Cs2WBr4F2 (space group I4/mmm, tetragonal) was studied in r2SCAN+U+rVV10, where its average volume per atom equals 32.1 Å3/atom.
Within r2SCAN+rVV10, BaGdAgS3 (space group Cmcm) is found to have an average volume per atom of 24.3 Å3/atom.
BaPt2ZnGa (space group I-4m2, tetragonal) was studied in r2SCAN meta-GGA, where its average volume per atom equals 21.1 Å3/atom.
K3PaNp2O9 (space group P-3m1, trigonal) was studied in r2SCAN meta-GGA, where its average volume per atom equals 15.9 Å3/atom.
Na2BiSnCl8 (space group P2/m) was studied in r2SCAN+rVV10, where its average volume per atom equals 27.0 Å3/atom.
Within r2SCAN meta-GGA, PdPt3Si2 (space group Pmc2_1, orthorhombic) is found to have an average volume per atom of 14.6 Å3/atom.
ZrW5Mo6 (space group Immm, orthorhombic) was studied in r2SCAN meta-GGA, where its average volume per atom equals 16.1 Å3/atom.
La2Au4ZnAl3 (space group P-4m2, tetragonal) was studied in r2SCAN meta-GGA, where its average volume per atom equals 20.8 Å3/atom.
Within r2SCAN meta-GGA, Ba6EuCl2F12 (space group P-6) is found to have an average volume per atom of 19.0 Å3/atom.
YMoSi (space group Pnma, orthorhombic) was studied in r2SCAN meta-GGA, where its average volume per atom equals 19.1 Å3/atom.
Within r2SCAN+rVV10, InSb2Se (space group Cm, monoclinic) is found to have an average volume per atom of 28.6 Å3/atom.
Sr3YZn4 (space group P4/mmm) was studied in r2SCAN meta-GGA, where its average volume per atom equals 27.3 Å3/atom.